Simulation summary

r²SCAN molecular dynamics run on Si3N4, recoil event initiated on the silicon sublattice, β-Si3N4 type, single 22.6 eV recoil event from a site 4-fold coordinated by N, 182-atom simulation cell at 0 K, initial velocity ≈3° from one atom-to-neighbor bond vector, 3° from head-on with a bonded atom and 90° from the c-axis, N lying 1.7 Å along the initial line of flight and 0.1 Å off it finished: distance of the struck atom from its site (at 3.61 fs) = 0.43 Å, distance of the struck atom from its site (at 5.45 fs) = 0.60 Å, distance of the struck atom from its site (at 7.47 fs) = 0.72 Å, distance of the struck atom from its site (at 10.97 fs) = 0.81 Å, distance of the struck atom from its site (at 16.29 fs) = 0.84 Å, distance of the struck atom from its site (at 24.18 fs) = 0.76 Å
r²SCAN molecular dynamics run on SiC (space group F-43m), recoil event initiated on the carbon sublattice, single 24.8 eV recoil event in a 184-atom cell at 0 K, 4-fold Si coordination, launched ~3° from [110] and 33° from the vector to a bonded neighbour, initial line of flight passing 0.2 Å from the C atom 3.1 Å ahead finished: distance of the struck atom from its site (at 2.25 fs) = 0.44 Å, distance of the struck atom from its site (at 3.39 fs) = 0.65 Å, distance of the struck atom from its site (at 5.19 fs) = 0.92 Å, distance of the struck atom from its site (at 7.29 fs) = 1.18 Å, distance of the struck atom from its site (at 11.31 fs) = 1.64 Å, distance of the struck atom from its site (at 16.66 fs) = 2.18 Å
r²SCAN molecular dynamics run on HfO2 (hafnium oxide), recoil event initiated on the oxygen sublattice, monoclinic baddeleyite structure, axes a < b < c, β = 99°, bonded to 3 Hf, 192-atom cell at 0 K, kicked along [-1 -0.35 0.36], 68° from pointing at a bonded neighbour, on a line that passes 0.8 Å from the Hf atom 3.5 Å ahead, one trajectory after a recoil of 35.7 eV finished: distance of the struck atom from its site (at 2.71 fs) = 0.56 Å, distance of the struck atom from its site (at 3.8 fs) = 0.78 Å, distance of the struck atom from its site (at 5.46 fs) = 1.11 Å, distance of the struck atom from its site (at 8.33 fs) = 1.65 Å, distance of the struck atom from its site (at 12.68 fs) = 2.35 Å, distance of the struck atom from its site (at 18.58 fs) = 2.78 Å
r²SCAN molecular dynamics run on MgO (magnesium oxide) (space group Fm-3m), recoil event initiated on the magnesium sublattice, one 39.1 eV recoil event along [-0.03 0.87 1] in a 184-atom cell at 0 K, 6-fold coordinated by O, launched 41° from the vector to a bonded neighbour, initial line of flight passing 0.2 Å from the Mg atom 3.0 Å ahead finished: distance of the struck atom from its site (at 3.19 fs) = 0.56 Å, distance of the struck atom from its site (at 4.48 fs) = 0.77 Å, distance of the struck atom from its site (at 7.13 fs) = 1.19 Å, distance of the struck atom from its site (at 10.03 fs) = 1.59 Å, distance of the struck atom from its site (at 15.4 fs) = 2.05 Å, distance of the struck atom from its site (at 22.81 fs) = 2.15 Å
r²SCAN molecular dynamics run on C (space group Fd-3m), recoil event initiated on the carbon sublattice, PKA bonded to 4 C, 184-atom supercell, T = 0 K, recoil about 3° off [-1-1-1] and 69° from the direction to a bonded neighbor, impact parameter 0.2 Å with the C atom 4.6 Å ahead, single trajectory at a PKA energy of 32.6 eV finished: distance of the struck atom from its site (at 25.31 fs) = 2.68 Å, distance of the struck atom from its site (at 36.91 fs) = 2.76 Å, distance of the struck atom from its site (at 53.29 fs) = 2.26 Å, distance of the struck atom from its site (at 80.24 fs) = 2.10 Å, distance of the struck atom from its site (at 120.02 fs) = 2.24 Å, distance of the struck atom from its site (at 181.35 fs) = 2.27 Å
r²SCAN molecular dynamics run on SiO2, recoil event initiated on the silicon sublattice, α-quartz structure, bonded to 4 O, 180-atom cell at 0 K, kicked about 3° off the line of one of its bonds, away from that neighbour, 66° from pointing at a bonded neighbour, 68° from the c axis, on a line that passes 1.4 Å from the Si atom 4.7 Å ahead, one trajectory after a recoil of 39.1 eV finished: distance of the struck atom from its site (at 414.77 fs) = 3.71 Å